DFT results

Calculations on chalcopyrite CuAlSe2 [I-42d] (+0.75% uniaxial strain along [110]) with HSE06 yield a computed bandgap energy of 2.3 eV. In experiments on unstrained CuAlSe2 (I-42d), the band gap is 2.67 eV (direct).